Calculated properties

| Formula | Symmetry | Case | Method | Average DOS within approximately ±0.4 eV of the Fermi level [states/eV per atom] |
|---|---|---|---|---|
| Sn6Ge5Si | P3m1 | - | r2SCAN meta-GGA | 0.152 |
| S8SnTa2W | Cm, #8 | P = 2 GPa | r²SCAN+D3(BJ) | 0.331 |